r2SCAN predicts that NiAl2 (space group Immm) has a DOS within ~0.2 eV of EF of 0.258 states/eV per atom and a mean carrier speed at the Fermi energy of 7.850 10⁵ m/s.

PBE gives the N_O defect (next to 2 Hf) in HfZrO4 (space group P-4m2) (12.5% N doping, -1% biaxial strain in the (001) plane) a net magnetic moment of the simulation cell (spin only) of 1 μB and a largest atomic spin magnetic moment of 0.436 μB.

LDA predicts that a (100)-oriented AlSnN2Br surface (space group I-4m2) (3.7 Å slab) (remark: doubtful: it includes the strain energy of another functional's geometry) has a surface energy of 0.5 J m-2.

PBE predicts that InGa5N6 (space group P3m1) has a calculated max. energy gap near EF of 0.706 eV and a calculated ε(lowest unoccupied) − ε(highest occupied) of 0.706 eV.

PBE gives Ag (space group Fm-3m) a unit-cell parameter a of 4.148 angstrom, a density of 10.04 g cm⁻³, an average nearest-neighbour interatomic distance of 2.933 angstrom and a mean nearest-neighbour (NN) distance of silver for a coordination number of 12 of 2.933 angstrom. When it is measured, a = 4.09 Å (fcc, in calcined multiphase oxide composite powder, XRD Rietveld refinement) and the density is 10.5 g/cm³ (bulk).

PBEsol gives a (100)-oriented InCl surface (space group Cmcm) (6.4 Å slab) a CBM depth below vacuum of 3.6 eV.

optB88-vdW predicts that the V_Ti^{×} defect (site 1 of 2) in BaSrTi2O6 (space group R3m) (vs. pure elements, 30 atoms/cell) (remark: doubtful: it includes the strain energy of another functional's geometry) has a formation enthalpy of 14.9 eV.

r²SCAN+D3(BJ) predicts that a 2D form of γ-InSe (space group R3m) (1 monolayer) has a harmonic mean of the directional hole effective masses of 4.079 m_0.

r2SCAN gives the Au_Ru defect in orthorhombic RuB2 (1-in-8 replacement) a substitution energy of 4.6 eV.

PET-OMAD-S (machine-learned potential) gives the V_B^{×} defect (site 3 of 3) in hP12-WB2 (supercell of 48 atoms, under boron-rich conditions) a formation enthalpy of 0.1 eV.

PBE+D3(BJ) gives a 2D form of alpha-SnO (space group P4/nmm) (3-layer slab) a cleaving energy of 0.6 J m-2.

PBEsol gives ZrTi2N3 (space group P2/m) an E_form of -1.9 eV per atom.